DFT results

According to r2SCAN, Mo_Ni^{×} (next to 12 Ni) in Ni7Mo [Fm-3m] (cell size N_atoms = 32) has a DOS near E_F (about ±0.4 eV) of 1.068 states/eV per atom, a spin polarization ratio near the Fermi energy of -11.57 % and a highest spin magnetic moment among all atomic sites of 0.767 μB.